First-principles data

Crystal & Space group & System & Functional & Remark & Result \\
\hline
(11$\bar{2}$0) AlBNP surface & P3m1 & 9.5-Å-thick slab & hybrid DFT (HSE06) & - & calculated electronic band gap 2.4 eV \\
HfRu$_3$C & Pm$\bar{3}$m & neutral missing Ru atom, vs. pure elements, 40 atoms/cell & DFT (r2SCAN) & - & defect formation energy 1.9 eV \\
LaY$_4$Bi$_4$Sb & Immm & - & vdW-DF-C09 & doubtful: it includes the strain energy of another functional's geometry & E$_{mix}$ (ref. La$_5$Bi$_4$Sb and Y$_5$Bi$_4$Sb, both Immm) 10.14 meV atom⁻¹ \\
TiPdNiAu & I-4m2 & (100) surface, 5.8 Å film & MS-B86bl & - & average DOS within approximately ±0.2 eV of the Fermi level 0.906 states/eV per atom \\
Ti$_2$Sn$_2$S$_5$Se$_3$ & Cm & neutral missing S atom (site 3 of 4), 24-atom host supercell & hybrid DFT (HSE06) & - & calculated energy of the lowest unoccupied state relative to the highest occupied state 0.000 eV \\
In$_2$Al$_4$P$_5$Sb & Cm & - & DFT (r2SCAN) & - & lattice parameter a 13.35 Å; unit-cell parameter b 4.031 Å; length of lattice vector c 11.45 Å \\
Rb$_2$N$_3$I & P4/mbm & Te replacing I, 1 out of 8 & DFT-PBEsol & - & calculated largest eigenvalue gap in the neighborhood of the Fermi level 3.014 eV; calculated energy of the lowest unoccupied state relative to the highest occupied state 0.244 eV \\
La$_3$TiPd$_{12}$ & P4/mmm & neutral missing Pd atom (site 5 of 5), 32-atom host supercell & DFT (r2SCAN) & - & avg. 1NN radial relaxation around the defect (+ outward, − inward) -0.072 Å; largest displacement magnitude among host-lattice atoms 0.251 Å \\
(100) YFe$_4$Ge$_2$ surface & P4$_2$/mnm & 3.6-Å-thick slab & hybrid DFT (HSE06) & - & average DOS within approximately ±0.2 eV of the Fermi level 0.372 states/eV per atom; degree of spin polarisation around E$_F$ -19.66 %; largest local magnetic moment (spin contribution) 3.027 Bohr magnetons \\
MgRuO$_4$ & Pnc2 & neutral Ru-on-Mg antisite defect, vs. pure elements, 24 atoms/cell & PET-OMat-S (machine-learned potential) & - & defect formation energy 2.1 eV \\
Li$_4$HfTi$_3$Rh$_4$Pb$_4$ & P$\bar{4}$3m & - & hybrid DFT (HSE06) & - & photon energy at which the absorption coefficient reaches 10 μm⁻¹ 1.968 eV; reflectance at 589 nm 54.40 %; optical constant n at 589 nm 6.297; extinction coefficient at 589 nm 1.411; optical constant n at 193 nm 1.520; extinction coefficient at 193 nm 2.535 \\
(11$\bar{2}$0) Ac$_2$S$_2$Te surface & P$\bar{3}$m1 & 9.7-Å-thick slab & HISS & doubtful: it includes the strain energy of another functional's geometry & surface energy σ 0.7 J m⁻² \\
(10$\bar{1}$0) NiAs-type CoS surface & P6$_3$/mmc & 14.3-Å-thick slab & DFT (LDA) & doubtful: it includes the strain energy of another functional's geometry & surface energy σ 0.8 J m⁻² \\
Pt3Au & P4/mmm & (110) surface, 5.9 Å film & DFT-PBEsol & - & average DOS within approximately ±0.2 eV of the Fermi level 1.466 states/eV per atom \\
Hf3Rh2In3 & P31m & Sn substituting for In, 1 in 18 & PET-MAD-S 1.6 (machine-learned potential) & - & substitutional energy 0.1 eV \\
(100) GdTe$_2$ surface & P4/nmm & 6.6-Å-thick slab & DFT (r2SCAN) & - & degree of spin polarisation around E$_F$ -5.56 %; largest local magnetic moment (spin contribution) 6.808 Bohr magnetons \\
RuNbO4 & I41md & (110) surface, 7.2 Å film & hybrid DFT (HSE06) & doubtful & calculated electronic band gap 1.0 eV \\
Li$_2$ScMnS$_4$ & P2/m & Ti replacing Sc, 1 out of 4 & hybrid DFT (HSE06) & - & average DOS within approximately ±0.4 eV of the Fermi level 0.111 states/eV per atom; degree of spin polarisation around E$_F$ 99.95 %; total magnetic moment per cell 17 Bohr magnetons; largest local magnetic moment (spin contribution) 4.184 Bohr magnetons \\
In3Ga2Al3As8 & P222 & neutral As vacancy (next to 2 Al, 1 Ga and 1 In), 32-atom cell, from the pure elements & DFT-PBEsol & - & defect formation energy 2.9 eV \\
Y$_5$SnSe$_4$ & I4/m & - & DFT-PBEsol & - & V/N 24 Å³ per atom \\
GdVO4 & I41/amd & Ba substituting for Gd, 1 in 6 & DFT (r2SCAN) & - & substitutional energy 5.5 eV \\
ScZn$_2$ & P$\bar{6}$2m & - & hybrid DFT (HSE06) & - & average DOS within approximately ±0.4 eV of the Fermi level 0.381 states/eV per atom \\
PtSi$_2$ & Pnnm & - & r2SCAN+SOC & - & average DOS within approximately ±0.4 eV of the Fermi level 0.303 states/eV per atom \\
(110) NaBi$_3$O$_4$Br$_2$ surface & Amm2 & 5.9-Å-thick slab & DFT (r2SCAN) & - & calculated direct band gap 2.613 eV \\